We ran PET-OMat-S (machine-learned potential) on tetragonal Hf2Nb2Cu [I4/mmm] and found that its minimum optical phonon frequency ω_min at the Γ point (imaginary modes negative) is 61.62 cm^-1. We ran r2SCAN+rVV10 on monoclinic ordered GaAlTe1.5S1.5 [Cm] and found that its minimum optical phonon frequency ω_min at the Γ point (imaginary modes negative) is 38.64 cm^-1. We ran HSE06+D3 on orthorhombic selenium dioxide (SeO2) [Pmc2_1] (+2% [010] uniaxial strain) and found that its minimum optical phonon frequency ω_min at the Γ point (imaginary modes negative) is 34.13 cm^-1. When hexagonal AsTeBr [P6_3mc] is calculated with rev-vdW-DF2, the minimum optical phonon frequency ω_min at the Γ point (imaginary modes negative) is 23.21 cm^-1, the direction-averaged lattice contribution to the thermal conductivity at 300 K is 3.360 W/m·K, the in-plane (⊥ c) lattice thermal conductivity at 300 K is 4.639 W/m·K and the mean phonon thermal conductivity κ_ph at 300 K, excluding phonon-isotope scattering is 3.394 W/m·K. When rhombohedral bismuth telluride (-3.6% strain along the [1-100] axis, no transverse cell relaxation) is calculated with rVV10, the minimum optical phonon frequency ω_min at the Γ point (imaginary modes negative) is 38.30 cm^-1. We ran rigid-ion Morse (force field) on Mg4SnGeO8 [F-43m] and found that its minimum optical phonon frequency ω_min at the Γ point (imaginary modes negative) is 147.0 cm^-1. We ran GGA-PBEsol on monoclinic InGaSSe2 [Cc] (under biaxial strain of -0.5% in the (010) plane) and found that its minimum optical phonon frequency ω_min at the Γ point (imaginary modes negative) is 46.42 cm^-1. When naquite (iron monosilicide) is calculated with HSE06, the minimum optical phonon frequency ω_min at the Γ point (imaginary modes negative) is 256.2 cm^-1.